Simulation summary

A substitutional Zr impurity at the Hf site (next to 10 Hf and 2 Si) in Hf₈Si (space group I4/mmm, tetragonal) (on 1 of 24 sublattice sites) was studied in r2SCAN+SOC, where its density of states within about 0.4 eV of the Fermi energy equals 0.952 states/eV per atom.
Within HSE12, a thin (100)-oriented layer of Ru₂TaGe (~8 Å thick, indexed on the ordered crystal's axes, outermost Ru replaced by Os) is found to have a computed Eg of 0.00 eV.
A substitutional Bi impurity at the Zn site in ilmenite-type TiZnO₃ (on 1 of 8 sublattice sites) was studied in HSE, where its computed widest gap in the density of states around EF equals 3.069 eV, its computed HOMO-LUMO gap equals 0.690 eV, its cell spin magnetic moment equals 1 μB and its maximum atom-resolved spin moment equals 0.627 μB. In experiments on undoped TiZnO3 (R-3), the band gap is 3.1 eV.
Within r²SCAN, the (110) surface of Ti2VFe (space group P4/mmm) (6.2 Å film) (remark: doubtful) is found to have a workfunction of 4.34 eV.